{"formula": "Cs3WCl2F6", "sg": "C2/m, monoclinic", "xc": "r²SCAN+U", "electron mass (along c) [m_e]": 30}
{"formula": "Pb2ZnO2I2", "sg": "C2/m, monoclinic", "xc": "r²SCAN+rVV10", "electron mass (along b) [m_e]": 0.38, "electron mass (at 6° from the normal to the ab plane) [m_e]": 0.47, "electron mass (at 6° from a) [m_e]": 0.53}
{"formula": "Fr3PtO4", "sg": "I4/mmm, tetragonal", "xc": "DFT (r2SCAN)", "electron mass (in the ab plane) [m_e]": 3.1, "electron mass (along c) [m_e]": 21}
{"formula": "HgCrIO6", "sg": "P312", "xc": "DFT (r2SCAN)", "electron mass (in the ab plane) [m_e]": 0.46, "electron mass (along c) [m_e]": 0.37}
{"formula": "C24H22Cu2I2N4", "sg": "P-1, triclinic", "xc": "r²SCAN+rVV10", "electron mass (at 18° from c) [m_e]": 1.4, "electron mass (at 12° from the normal to the bc plane) [m_e]": 4.8, "electron mass (at 24° from [11−1]) [m_e]": 13}
{"formula": "K3AgNp2S6", "sg": "C2/m, monoclinic", "xc": "r²SCAN+rVV10", "electron mass (along a) [m_e]": 5.8, "electron mass (along b) [m_e]": 27}
{"formula": "LiTl2AsBr6", "sg": "R-3, rhombohedral", "xc": "r²SCAN+rVV10", "electron mass (in the ab plane) [m_e]": 0.87, "electron mass (along c) [m_e]": 0.48}
{"formula": "Na5AlO4", "sg": "Pbca", "xc": "DFT (r2SCAN)", "electron mass (along c) [m_e]": 0.42, "electron mass (along b) [m_e]": 0.43, "electron mass (along a) [m_e]": 0.43}
{"formula": "RbRuAsO6", "sg": "P312, trigonal", "xc": "DFT (r2SCAN)", "electron mass (in the ab plane) [m_e]": 2.5, "electron mass (along c) [m_e]": 4.7}
{"formula": "SrPt4P6", "sg": "C2/c, monoclinic", "xc": "DFT (r2SCAN)", "electron mass (at 8° from [101]) [m_e]": 0.20, "electron mass (along b) [m_e]": 0.42, "electron mass (at 26° from [10−1]) [m_e]": 0.52}
{"formula": "RbPbCuCl6", "sg": "C2", "xc": "r²SCAN+rVV10", "electron mass (at 9° from the normal to the ab plane) [m_e]": 21, "electron mass (along b) [m_e]": 44}
{"formula": "Rb2SiSe2S", "sg": "C2/m, monoclinic", "xc": "r²SCAN+rVV10", "electron mass (at 16° from [101]) [m_e]": 0.68, "electron mass (along b) [m_e]": 0.85, "electron mass (at 6° from [10−1]) [m_e]": 2.4}